Computed values

RPBE//rev-vdW-DF2 run on Co(tmeda)Cl2 adsorbed on Co/Si-terminated CoSi(100) precovered with 10.2 H per nm², 1.56 nm² cell, tmeda: tetramethylethylenediamine (remark: the same calculation in rev-vdW-DF2 missed its lab check on clean surfaces) finished: adsorption energy (negative values indicate binding) = 1.46 eV, coverage-induced change in adsorption energy from the clean surface (positive if weaker) = 2.60 eV
optB88-vdW//rev-vdW-DF2 run on SiH2Cl2/Si-terminated Mo3Si(110) with an Br precoverage of 7.4 nm⁻², slab cell with a surface area of 1.35 nm² (remark: the same calculation in rev-vdW-DF2 missed its lab check on clean surfaces) finished: adsorption energy (negative values indicate binding) = -0.41 eV
r²SCAN+rVV10 run on Zr(NEtMe)4 adsorbed on α-cristobalite SiO2(101) with 4.9 F per nm², coverage 0.61 per nm², intact (remark: not checked against measurements) finished: E_ads (negative for stable adsorption) = -0.73 eV
rev-vdW-DF2 run on AlH2(CH3) on the Al-terminated (100) surface of NiAl (remark: this method missed its lab check) finished: adsorption energy (negative values indicate binding) = -2.76 eV, ΔE_f (vs. Al(s), CH4(g), H2(g)) = -1.18 eV